- palladium (100) with layers of MgO, NiO and MgO (bottom to top) at −1% strain: PBE work function 3.45 eV, ordering energy 126 meV, work of separation 1.11 J/m²